First-principles data

gallium aluminum phosphide (GaAl2P3) (space group P3m1) (-1.2% (0001) biaxial strain) was studied in r²SCAN, where its ΔE vs. the undeformed cell equals 3.969 meV per atom and its ⟨σ∥⟩ (tension positive) equals -2.575 GPa.

Within MEAM (force field), D022 Pt3V (space group I4/mmm) (+1.5% [110] uniaxial strain, lateral dimensions fixed) (remark: without LO-TO splitting) is found to have a highest phonon wavenumber at q = 0 (without LO–TO splitting) of 339 cm^-1.

IBrCl2 (space group P-1) (at 4 GPa) was studied in HSE06+D3, where its a equals 5.170 angstrom, its cell length b equals 5.450 angstrom, its lattice constant c equals 8.177 angstrom, its mass density equals 4.320 g/cm³, its mean NN distance equals 2.448 angstrom and its d_min(Br–first shell) equals 2.462 angstrom.

Within MACE-MPA-0 (machine-learned potential), Pt2Mo-type Ni2V (-1.6% (010) biaxial strain) is found to have a lowest zone-center optical phonon frequency (negative if imaginary) of 147.8 cm^-1.

CGe4Si (space group P3m1) was studied in HSE, where its Debye temperature from elastic constants equals 442.6 K.

AgCl5FSnTl (space group P1) was studied in rVV10 (remark: without LO-TO splitting), where its highest phonon wavenumber at q = 0 (without LO–TO splitting) equals 444 cm^-1.

intermetallic CsRb2Na3Bi2 (space group R-3m) was studied in r²SCAN, where its E_f equals -0.5 eV/atom.

Within LDA+U, Mg2Al2Se3Te2 (space group P-3m1) is found to have a lowest zone-center optical phonon frequency (negative if imaginary) of 31.19 cm^-1.